Mg2Cd3Te5(100) in I-4m2 (4.6 Å slab) was studied in PBEsol, where its CBM depth below vacuum equals 3.39 eV.
Within HSE06, InGa2Sb3(110) in Cmc2_1 (13.0 Å slab) is found to have a CBM depth below vacuum of 3.63 eV.
Cs2SrZn2S4(110) in C2/m (11.8 Å slab) was studied in PBEsol, where its CBM depth below vacuum equals 2.48 eV.
Within PBEsol, Cs3H2F(100) in I4/mmm (8.7 Å slab) is found to have a CBM depth below vacuum of 0.85 eV.
Within rSCAN, BaAg2GeS4(010) in I222 (10.3 Å slab) is found to have a CBM depth below vacuum of 3.94 eV.
A slab cut parallel to the (101) plane of Ca3W2N6 (approximately 8 Å thick, indexed in the ordered unit cell, with P on the outermost N sites) was studied in HISS, where its CBM depth below vacuum equals 4.18 eV.
Within LDA, SrO3(100) in Aea2 (17.6 Å slab) is found to have a CBM depth below vacuum of 2.09 eV.
Within HSE06, H2MnOCl2(100) in Pnma (13.3 Å slab) is found to have a CBM depth below vacuum of 2.18 eV.